{"formula": "antiperovskite Sc3InN", "xc": "phonons alone in PBEsol, at 300 K", "mean free path of electrons at 300 K [nm]": 10.8}